{"compound": "cubic ZnS(110) on a La2Si2O7(011) substrate", "method": "r2SCAN+rVV10", "work per unit area to separate the interface into two free surfaces [J/m2]": 0.854, "shortest film–substrate distance [angstrom]": 1.98, "interface dipole Δ [eV]": 2.74}
{"compound": "SrS(100) on a Cu2HgSiTe4(001) substrate", "method": "r2SCAN+rVV10", "work per unit area to separate the interface into two free surfaces [J/m2]": 0.613, "shortest film–substrate distance [angstrom]": 2.25, "interface dipole Δ [eV]": -1.16}
{"compound": "Pd(111) on a CuAl2(110) substrate", "method": "r2SCAN+rVV10", "work per unit area to separate the interface into two free surfaces [J/m2]": 4.87, "shortest film–substrate distance [angstrom]": 2.42, "ΔΦ (Pd relative to CuAl2) [eV]": 0.779}
{"compound": "Ni2Si(001) on a TeO2(100) substrate", "method": "r2SCAN+rVV10", "remark": "this method failed a lab check: work of separation", "work per unit area to separate the interface into two free surfaces [J/m2]": 2.01}
{"compound": "PtGe(001) on a LiF(100) substrate", "method": "r2SCAN+rVV10", "remark": "this method failed a lab check: work of separation", "work per unit area to separate the interface into two free surfaces [J/m2]": 0.262}
{"compound": "LiI(110) on a ScNiBi(110) substrate, lattice match 2", "method": "r2SCAN+rVV10", "work per unit area to separate the interface into two free surfaces [J/m2]": 1.10, "shortest film–substrate distance [angstrom]": 2.67, "interface dipole Δ [eV]": -0.892}
{"compound": "SrBi2Ta2O9(100) on a hexagonal CuAlO2(10-10) substrate", "method": "r2SCAN+rVV10", "work per unit area to separate the interface into two free surfaces [J/m2]": 0.669, "shortest film–substrate distance [angstrom]": 1.87, "interface dipole Δ [eV]": 0.606}
{"compound": "MgF2(100) on a CuCrO2(1-102) substrate", "method": "r2SCAN+rVV10", "work per unit area to separate the interface into two free surfaces [J/m2]": 0.858, "shortest film–substrate distance [angstrom]": 1.99, "interface dipole Δ [eV]": 0.558}
{"compound": "Nb5N6(0001) on a PbTe(111) substrate, lattice match 2", "method": "r2SCAN+rVV10", "remark": "this method failed a lab check: work of separation", "work per unit area to separate the interface into two free surfaces [J/m2]": 1.53}
{"compound": "TiSe2(0001) on a TiSb2(112) substrate", "method": "r2SCAN+rVV10", "work per unit area to separate the interface into two free surfaces [J/m2]": 0.566, "shortest film–substrate distance [angstrom]": 2.66, "ΔΦ (TiSe2 relative to TiSb2) [eV]": 1.03}
{"compound": "Pm-3m Na3OCl(100) on P42/mnm TiO2(100)", "method": "r2SCAN+rVV10", "work per unit area to separate the interface into two free surfaces [J/m2]": 1.47, "shortest film–substrate distance [angstrom]": 1.74, "interface dipole Δ [eV]": -2.29}
{"compound": "NaHF2(01-12) on a ZnO(10-10) substrate", "method": "r2SCAN+rVV10", "work per unit area to separate the interface into two free surfaces [J/m2]": 0.921, "shortest film–substrate distance [angstrom]": 2.12, "interface dipole Δ [eV]": -1.17}
{"compound": "Ir(001) on BeO(10−10) (wurtzite structure)", "method": "r2SCAN+rVV10", "remark": "this method failed a lab check: a work of adhesion's change between two substrates", "reversible work per unit area to separate the interface into two free surfaces [J/m2]": 0.970, "W_adh (upper limit 2 × metal surface energy) [J/m2]": 0.969, "angle of contact [°]": 137}
{"compound": "F-43m CuBr(110) on F-43m CdTe(110)", "method": "r2SCAN+rVV10", "work per unit area to separate the interface into two free surfaces [J/m2]": 0.177, "shortest film–substrate distance [angstrom]": 2.49, "interface dipole Δ [eV]": 0.705}
{"compound": "Cu(111) on a ScAl3(111) substrate", "method": "r2SCAN+rVV10", "work per unit area to separate the interface into two free surfaces [J/m2]": 3.04, "shortest film–substrate distance [angstrom]": 2.39, "ΔΦ (Cu relative to ScAl3) [eV]": 0.573}
{"compound": "NaBr(100) on a Ba2SnO4(001) substrate, lattice match 2", "method": "r2SCAN+rVV10", "work per unit area to separate the interface into two free surfaces [J/m2]": 0.298, "shortest film–substrate distance [angstrom]": 2.29, "interface dipole Δ [eV]": 0.480}
{"compound": "ZnF2(101) on a CaGeN2(100) substrate, lattice match 2", "method": "r2SCAN+rVV10", "work per unit area to separate the interface into two free surfaces [J/m2]": 2.27, "shortest film–substrate distance [angstrom]": 1.85, "interface dipole Δ [eV]": 0.856}
{"compound": "Pmmn Ag3Sn(001) on F-43m BeS(110)", "method": "r2SCAN+rVV10", "remark": "this method failed a lab check: work of separation", "work per unit area to separate the interface into two free surfaces [J/m2]": 0.360}
{"compound": "ZnO(11-20) on a CuBSe2(101) substrate", "method": "r2SCAN+rVV10", "work per unit area to separate the interface into two free surfaces [J/m2]": 1.04, "shortest film–substrate distance [angstrom]": 1.94, "interface dipole Δ [eV]": 0.0230}
{"compound": "SrCO3(001) on a CdTe(110) substrate", "method": "r2SCAN+rVV10", "work per unit area to separate the interface into two free surfaces [J/m2]": 0.186, "shortest film–substrate distance [angstrom]": 2.27, "interface dipole Δ [eV]": -0.948}
{"compound": "TaS2(0001) on a Ni(111) substrate", "method": "r2SCAN+rVV10", "work per unit area to separate the interface into two free surfaces [J/m2]": 2.07, "shortest film–substrate distance [angstrom]": 2.12, "ΔΦ (TaS2 relative to Ni) [eV]": 1.09}
{"compound": "MgI2(0001) on a RuGa2(001) substrate", "method": "r2SCAN+rVV10", "work per unit area to separate the interface into two free surfaces [J/m2]": 0.304, "shortest film–substrate distance [angstrom]": 3.24, "interface dipole Δ [eV]": -0.704}
{"compound": "BeO(0001)A on an ilmenite-type CaSnO3(0001) substrate", "method": "r2SCAN+rVV10", "work per unit area to separate the interface into two free surfaces [J/m2]": 2.65, "shortest film–substrate distance [angstrom]": 1.82, "interface dipole Δ [eV]": 4.05}
{"compound": "CsF(100) on an orthorhombic BaTiO3(100) substrate", "method": "r2SCAN+rVV10", "work per unit area to separate the interface into two free surfaces [J/m2]": 1.65, "shortest film–substrate distance [angstrom]": 2.05, "interface dipole Δ [eV]": -3.00}